Simulation summary

formula, space group, system, experiment, theory, result
AuZn3SbO6, R-3c, -, -, SevenNet-l3i5 (machine-learned potential), frequency of the lowest Γ-point optical mode (negative values denote imaginary frequencies) -93.52 cm-1
ZrPdS4, P2/m, +2.4% biaxial strain in the (100) plane, -, vdW-DF, frequency of the lowest Γ-point optical mode (negative values denote imaginary frequencies) -60.66 cm-1
CdPbSe2, "P3m1, trigonal", -, -, MACE-MPA-0 (machine-learned potential), frequency of the lowest Γ-point optical mode (negative values denote imaginary frequencies) 13.36 cm-1
pyrochlore ytterbium dititanate, -, (001) plane strained biaxially by +1.5%, -, PBEsol, "frequency of the lowest Γ-point optical mode (negative values denote imaginary frequencies) -53.75 cm-1; orientationally averaged electronic relative permittivity εr,∞ 6.034; polarization-averaged long-wavelength refractive index 2.456; signed birefringence (nε − nω) -0.020"
rhombohedral germanium(II) telluride, -, "(11-20) plane strained biaxially by -1.5%, remaining dimensions unchanged", -, PBE, frequency of the lowest Γ-point optical mode (negative values denote imaginary frequencies) 90.42 cm-1
Ga2AlPAs2, P3m1, -, -, PBEsol, frequency of the lowest Γ-point optical mode (negative values denote imaginary frequencies) 55.63 cm-1
wurtzite cadmium(II) telluride, "P6_3mc, hexagonal", -, -, PBEsol, frequency of the lowest Γ-point optical mode (negative values denote imaginary frequencies) 26.69 cm-1
zinc-blende copper monochloride, "F-43m, cubic", "(110) plane strained biaxially by +1.5%, remaining dimensions unchanged", -, GFN1-xTB (tight binding), frequency of the lowest Γ-point optical mode (negative values denote imaginary frequencies) 207.7 cm-1
tetragonal BaTiO3, P4mm, +0.5% biaxial strain in the (100) plane, "unstrained BaTiO3 (P4mm): electronic permittivity = 5.8 (square of refractive index), refractive index = 2.4 (average)", r²SCAN, "frequency of the lowest Γ-point optical mode (negative values denote imaginary frequencies) -155.7 cm-1; orientationally averaged electronic relative permittivity εr,∞ 5.417; polarization-averaged long-wavelength refractive index 2.327"
ordered Sn0.25Ge0.125Si0.625, "Cmm2, orthorhombic", -, -, GFN1-xTB (tight binding), frequency of the lowest Γ-point optical mode (negative values denote imaginary frequencies) 50.76 cm-1
A7 elemental antimony, -, (0001) plane strained biaxially by -1.2%, -, PBEsol, frequency of the lowest Γ-point optical mode (negative values denote imaginary frequencies) 97.33 cm-1
PbO (plumbous oxide), -, "two-dimensional crystal, in-plane εxx = εyy = +1.5%", -, PBEsol, frequency of the lowest Γ-point optical mode (negative values denote imaginary frequencies) 78.50 cm-1